Computed values

According to DD-r²SCANH, CoI3 (R-3) (1.5 GPa) has a calculated energy gap of 1.5 eV.

According to rev-vdW-DF2, LaTiSi (P4/nmm) has a DOS near EF (about ±0.2 eV) of 1.267 states/eV per atom.